At the vdW-DF2 level, intermetallic NaSrCdBi (No. 216) shows a formation enthalpy of -0.60 eV per atom.
At the r²SCAN+D3(BJ) level, Li$_2$HOCl (No. 99) shows a formation enthalpy of -1.86 eV per atom.
According to PBEsol, Sb$_4$AlN$_5$ (No. 160) (remark: doubtful: two programs disagree under PBEsol) has a formation enthalpy of 0.29 eV per atom.
At the HSE06 level, intermetallic TaPdRhAl (No. 139) shows a formation enthalpy of -0.87 eV per atom.
At the PET-OMAD-S (machine-learned potential) level, beryllium mercury zinc sulfide (BeHgZnS$_3$) (No. 44) shows a formation enthalpy of -0.66 eV per atom.
At the PBEsol level, Ba2CdSbO6 (Fm-3m) shows a formation enthalpy of -1.94 eV per atom.
At the mBEEF level, barium gold silicide (BaAu$_2$Si) (No. 59) shows a formation enthalpy of -0.55 eV per atom.
According to HSE06, intermetallic CaAg$_2$La (No. 225) (remark: doubtful: it includes the strain energy of another functional's geometry) has a formation enthalpy of -0.29 eV per atom.
At the optB88-vdW level, intermetallic LuNi$_4$Al (No. 216) shows a formation enthalpy of -0.49 eV per atom.
According to PBEsol+D3(BJ)-ATM+SOC, francium thallium indium iodide (Fr$_2$TlInI$_6$) (No. 225) has a formation enthalpy of -1.23 eV per atom.
According to PBEsol, CaZn3Ge (P4mm) has a formation enthalpy of -0.31 eV per atom.
According to SOGGA11, intermetallic Rh$_2$AgIn$_3$ (No. 123) has a formation enthalpy of -0.26 eV per atom.